Crystal  Symmetry  Theory  Remark  ΔE_mix vs. P21/m Ba₂InTe₄ and P21/m Ba₂InSe₄ [meV per atom]
Ba4In2Te3Se5  P1  HSE06 hybrid DFT  doubtful: it includes the strain energy of another functional's geometry  10.91